Simulation summary

| compound | space group | theory | shear modulus G [GPa] | tensile modulus [GPa] |
|---|---|---|---|---|
| monoclinic Fe3GaO4F4 | Pm, No. 6 | r²SCAN+U | 59 | 158 |
| orthorhombic TaOsIr | Cmmm, No. 65 | r2SCAN | 162 | 418 |